DFT results

Mg4PtPdGe2 in P-6m2 by BEEF-vdW => energy of formation -0.45 eV per atom
Ti4GeC2Sb in P-6m2 by PBEsol => energy of formation -0.83 eV per atom
ScSBr in C2/m by r²SCAN (remark: doubtful: it includes the strain energy of another functional's geometry) => energy of formation -2.04 eV per atom
SnGe7 in P-4m2 by LDA => energy of formation 0.03 eV per atom
Sn₂TaSe₄Te₂ in C2/m by PBEsol => energy of formation -0.36 eV per atom
In₅AsSb₄ in R3m by SG4 => energy of formation -0.03 eV per atom
kusachiite (copper bismuth oxide) by r²SCAN (remark: not the ground state) => energy of formation -1.16 eV per atom
MgNbPt₂ in P4/mmm by PBEsol => energy of formation -0.76 eV per atom
Zr₂AgAuZn₂ in P-6m2 by HSE06 => energy of formation -0.30 eV per atom
KNaPbHgCl6 in R3 by HSE06 => energy of formation -1.35 eV per atom
cesium strontium bromide in Pnma by PBEsol => energy of formation -2.16 eV per atom
Cd₂HgSSe₂ in P1 by HSE06 => energy of formation -0.61 eV per atom
Na₂CdGeS₄ in I-4 by AM05 => energy of formation -0.76 eV per atom
Cu₂Si in R-3m by PBEsol => energy of formation -0.01 eV per atom
La₂GaFeO₆ in R-3 by PBEsol (remark: not the ground state) => energy of formation -2.58 eV per atom
RbBiSTe in R3m by vdW-DF3-opt2 => energy of formation -0.76 eV per atom